Computed values

Compound	Symmetry	Theory	Incompressibility [GPa]
YGaO$_2$Te	P4mm, no. 99	SevenNet-0 (machine-learned potential)	68